{"compound": "Cd2HgSe3", "space_group": "R3", "system": "neutral Cd vacancy (site 2 of 2), 24-atom cell", "method": "r2SCAN", "average outward movement of the atoms coordinating the defect site [Å]": -0.146, "largest atomic shift in the host crystal [Å]": 0.166}
{"compound": "PtHfSi", "space_group": "Pnma", "system": "Bi substituting for Si, 1 out of 8", "method": "r2SCAN", "calculated occupied-unoccupied gap [eV]": 0.000}
{"compound": "Sc8Si3Te4Se", "space_group": "R-3m", "system": "W substituting for Sc (next to 3 Si and 3 Te), 1 in 16", "method": "PET-OMat-S (machine-learned potential)", "substitution energy E_sub [eV]": 3.16}
{"compound": "AlBiF6", "space_group": "R-3", "system": "Hf substituting for Bi, 1 out of 4", "method": "r²SCAN+rVV10", "substitution energy E_sub [eV]": -3.49}
{"compound": "PtCu3", "space_group": "I4/mmm", "system": "(100) surface, 3.7 Å film", "method": "MVS", "vacuum work function [eV]": 4.71}
{"compound": "(001) Y2C surface", "space_group": "Fd-3m", "system": "5.1 Å slab", "method": "MS0", "electron affinity χ [eV]": 2.71}
{"compound": "Pb2CsF5", "space_group": "I4/mmm", "system": "neutral Pb vacancy defect, 32-atom supercell, referenced to the pure elements", "method": "PBEsol", "E_f [eV]": 3.75}
{"compound": "CrNaK2H6", "space_group": "Fm-3m", "system": "neutral Cr interstitial, simulation box of 30 atoms", "method": "PBEsol", "maximum atom-resolved spin moment [μB]": 3.294}
{"compound": "Ir3MoZr4", "space_group": "I4/mmm", "method": "AM05", "density of states N(E) averaged over approximately E_F ± 0.4 eV [states/eV per atom]": 0.516}
{"compound": "Cr2Ti3NbN6", "space_group": "P3m1", "system": "neutral O interstitial, 48-atom cell", "method": "r2SCAN", "largest atomic shift in the host crystal [Å]": 0.281}
{"compound": "stannite Cu2HgSnSe4", "space_group": "I-42m", "system": "Be substituting for Sn, 1 in 4", "experimental value": "undoped Cu2HgSnSe4 (tetragonal, I-42m): band gap 0.17 eV", "method": "r²SCANh", "calculated largest energy gap near the Fermi level [eV]": 0.303, "calculated occupied-unoccupied gap [eV]": 0.000}
{"compound": "InAu4Pd", "system": "(100) thin film, slab thickness of about 9 Å, surface indexed in the ordered cell", "method": "HSE06", "remark": "doubtful", "density of states N(E) averaged over approximately E_F ± 0.2 eV [states/eV per atom]": 0.418}
{"compound": "NiZn3Mg4O8", "space_group": "P3m1", "method": "SevenNet-0 (machine-learned potential)", "remark": "doubtful: the cell and its end members may not have kept one structure", "E_mix (ref. MgZnO2 and MgNiO2, both P3m1) [meV per atom]": 16.77}
{"compound": "Ta2Zr", "space_group": "Fd-3m", "system": "neutral Zr on the Ta site, simulation box of 24 atoms", "method": "r2SCAN", "density of states N(E) averaged over approximately E_F ± 0.4 eV [states/eV per atom]": 1.770}
{"compound": "GaCo2Ir", "space_group": "F-43m", "system": "Zn substituting for Co (next to 4 Co and 4 Ir), 1 out of 16", "method": "optPBE-vdW", "density of states N(E) averaged over approximately E_F ± 0.4 eV [states/eV per atom]": 0.998, "spin polarisation near the Fermi level [%]": -55.10, "net magnetic moment of the simulation cell (spin only) [μB]": 22.22, "maximum atom-resolved spin moment [μB]": 1.635}
{"compound": "VZr3N4", "space_group": "R-3m", "system": "Bi substituting for vanadium, 1 out of 4", "method": "PBEsol", "density of states N(E) averaged over approximately E_F ± 0.4 eV [states/eV per atom]": 0.443, "spin polarisation near the Fermi level [%]": 21.38, "net magnetic moment of the simulation cell (spin only) [μB]": 3.323, "maximum atom-resolved spin moment [μB]": 1.043}